Simulation summary

According to r2SCAN+rVV10, initially bare Rh(111), after adsorbing 16.1 Cl per nm² (0.75 nm² cell) (remark: a rebuilt layer, which a real surface needn't reach; from a provisional projection; r2SCAN+rVV10's magnetism here may be an artefact) has a mean Cl-Rh ICOHP (added Cl bonded to 2 Rh) of -2.55 eV and a mean Cl-Rh bond order ICOBI (added Cl bonded to 2 Rh) of 0.40.